Simulation summary

collision-limit rate theory on r²SCAN-D4//ωB97X-D3(BJ) predicts that the gas-phase ligand exchange RuCp2 + Al(CH3)3 → Ru(CH3)Cp + Al(CH3)2Cp (remark: not checked against measurements; no saddle was found, and the real rate may be far lower; one step's saddle wasn't found in DFT) has a log10 of an upper limit on the rate constant (cm³ molecule⁻¹ s⁻¹) at 200 °C in the high-pressure limit of -39.2.
collision-limit rate theory on PBE0-D3(BJ)//ωB97X-D3(BJ) predicts that the protonolysis reaction Rh(OH)Cl₂(g) + H₂O(g) → Rh(OH)₂Cl(g) + HCl(g) (remark: the same calculation in ωB97M-V missed its lab check on rates; no saddle was found, and the real rate may be far lower; a ground state's spin is unsure) has a log10 of an upper limit on the rate constant (cm³ molecule⁻¹ s⁻¹) at 100 °C in the high-pressure limit of -16.6, a log10 of an upper limit on the rate constant (cm³ molecule⁻¹ s⁻¹) at 200 °C in the high-pressure limit of -15.2, a log10 of an upper limit on the rate constant (cm³ molecule⁻¹ s⁻¹) at 300 °C in the high-pressure limit of -14.2 and a log10 of an upper limit on the rate constant (cm³ molecule⁻¹ s⁻¹) at 400 °C in the high-pressure limit of -13.5.
collision-limit rate theory on CCSD(T)//ωB97X-D3(BJ) predicts that the vapor-phase conversion of HfH₂I₂ and AlH₃ into HfH₃I and AlH₂I by exchange of ligands (remark: not checked against measurements; no saddle was found, and the real rate may be far lower; the pair may be trapped as a complex) has a log10 of an upper limit on the rate constant (cm³ molecule⁻¹ s⁻¹) at 100 °C in the high-pressure limit of -17.0, a log10 of an upper limit on the rate constant (cm³ molecule⁻¹ s⁻¹) at 200 °C in the high-pressure limit of -15.2, a log10 of an upper limit on the rate constant (cm³ molecule⁻¹ s⁻¹) at 300 °C in the high-pressure limit of -14.0 and a log10 of an upper limit on the rate constant (cm³ molecule⁻¹ s⁻¹) at 400 °C in the high-pressure limit of -13.1.